| compound | symmetry | system | theory | remark | result |
|---|---|---|---|---|---|
| low-density amorphous InGaZnO$_{4}$ (5.24 g/cm³) | - | O atom (neighbours Ga at 1.85 Å (which has 4 O), Zn at 2.10 Å (4 O), In at 2.22 Å (5 O), In at 2.25 Å (5 O)), defect-free, melt-quenched sample 7 | LAK ΔSCF on r2SCAN geometries | not checked against measurements; a learned potential made the glass | O 1s chemical shift in binding energy, referenced to the average of all O sites in the defect-free film -0.06 eV |
| methylated amorphous SiO2 (a model of SiOCH), with 2.8 Si-CH3 and 1.4 OH per nm² | - | reaction O-H* + TaCl5 → O-TaCl4* + HCl at a full inhibitor layer of (dimethylamino)trimethylsilane (bound by SiMe3(NMe2) + H* → SiC3H9* + C2H7N; 0.7 per nm²), 1.45 nm² cell, gas at 10 Pa | transition-state theory on ωB97M-V//r2SCAN+rVV10 | not checked against measurements; one patch of a glass that a learned potential made; the slab may have a lower form; with estimated vibrations | log10 of the net turnover frequency in s⁻¹ at 250 °C, neglecting competing reactions -14.5; log10 of the net turnover frequency in s⁻¹ at 400 °C, neglecting competing reactions -11.4; log10 of the net turnover frequency in s⁻¹ at 550 °C, neglecting competing reactions -9.5 |
| o-hafnia | Pca2$_{1}$ | Ru hopping between interstitial positions, path: the lowest for long-range travel along one line, charge +2 | r2SCAN meta-GGA | a rival form or path lies close; not checked against measurements | migration volume (positive if pressure raises the barrier) 2.4 Å^3; strain derivative of the migration barrier for biaxial strain in the (001) plane (tensile positive) 0 meV/%; strain derivative of the migration barrier for uniaxial stress along [100] (tensile strain positive) 45 meV/% |
| Si(100)-(2×1), with one H on each dimer atom | - | reaction Mo(C6H6)2 → Mo(C6H6)* + C6H6, 1.18 nm² cell | r2SCAN+rVV10 | this method missed its lab check on barriers; a lower path may exist; other bonds change too; the saddle covers only part of the step | reaction barrier from the adsorbed state 1.67 eV |